Computed values

- BePb3S2Te2 in R3m: optB86b-vdW calculated band gap 0.5 eV